gas-phase EI fragmentation Re(NH2) + e⁻ → [NH2]⁺ + Re + 2e⁻ by r2SCAN-D4//ωB97X-D3(BJ) (remark: not checked against measurements) → thermochemical threshold energy at 0 K 13.93 eV